1. NiAl (Pm-3m), free-standing 0.74 nm thick (111) film, 9 atomic layers, both faces Al-terminated, with 7.1 N atoms/nm² adsorbed in an ordered layer on the top face: DFT-r2SCAN height of N above the film's highest atom 0.20 Å, shortest distance from adsorbed N to Ni 1.90 Å, shortest distance from adsorbed N to Al 2.01 Å